PET-OMAD-S (machine-learned potential) run on InB₄PAs₄ in I4̄, tetragonal finished: formation energy from the elements = 0.04 eV/atom